Simulation summary

[r²SCAN on a learned potential's geometries] single N atom inserted into amorphous Ti37Al27C36, ensemble average over cells (remark: a learned potential made the glass; too high, as those sites weren't relaxed in DFT): median energy of its other sites above the most stable = 2.54 eV